the reactant complex of the gas-phase oxidative addition Rh(EtCp)(CO) + SiH2Cl2 → Rh(SiH2Cl)(EtCp)Cl(CO) (singlet) was studied in ωB97X-D3(BJ), where its r_Si–Cl (bond cleaved in the reaction) equals 2.08 Å, its Si–Cl Mayer BO (bond cleaved in the reaction) equals 1.00, its rhodium–silicon distance for the bond that the reaction forms equals 3.12 Å, its Mayer bond order (MBO) of the Rh–Si bond created during the reaction equals 0.11, its rhodium–chlorine distance for the bond that the reaction forms equals 2.43 Å and its Mayer bond order (MBO) of the Rh–Cl bond created during the reaction equals 0.39. the transition state of the gas-phase oxidative addition MoHCp(CO)2 + SiH2Cl2 → MoH(SiH2Cl)CpCl(CO)2 (along the singlet reaction coordinate) was studied in ωB97X-D3(BJ), where its r_Si–Cl (breaking bond) equals 2.17 Å, its Mayer bond index of the breaking Si···Cl bond equals 0.82, its forming Mo–Si bond length equals 3.07 Å, its Mo–Si Mayer bond order (forming bond) equals 0.21, its forming Mo–Cl bond length equals 2.53 Å and its Mo–Cl Mayer bond order (forming bond) equals 0.48. the gas-phase protolysis SiHClI2 + HI → SiHI3 + HCl was studied in ωB97X-D3(BJ), where its length of the reacting Si–Cl bond in the first reactant equals 2.03 Å, its Mayer bond order (MBO) of the reactive Si–Cl bond in the first reactant equals 1.21, its Si Hirshfeld charge (first reactant) equals 0.25 e, its r(H-I) for the reacting bond of reactant 2 equals 1.61 Å and its MBO of the reacting H–I bond in reactant 2 equals 0.99. the gas-phase proton-transfer reaction SiH2ClOH + H2O → SiH2(OH)2 + HCl was studied in ωB97X-D3(BJ), where its length of the reacting Si–Cl bond in the first reactant equals 2.05 Å, its Mayer bond order (MBO) of the reactive Si–Cl bond in the first reactant equals 1.14, its Si Hirshfeld charge (first reactant) equals 0.41 e, its r(H-O) for the reacting bond of reactant 2 equals 0.96 Å and its MBO of the reacting H–O bond in reactant 2 equals 1.00. Within ωB97X-D3(BJ), the SiHCl3 + SiF4 → SiHCl2F + SiClF3 ligand-exchange transition state in the gas phase (along the singlet reaction coordinate) is found to have a r_Si–Cl (breaking bond) of 2.32 Å, a Mayer bond index of the breaking Si···Cl bond of 0.65, a r_Si–F (breaking bond) of 1.88 Å, a Mayer bond index of the breaking Si···F bond of 0.57, a forming Si–F bond length of 1.83 Å and a Si–F Mayer bond order (forming bond) of 0.62.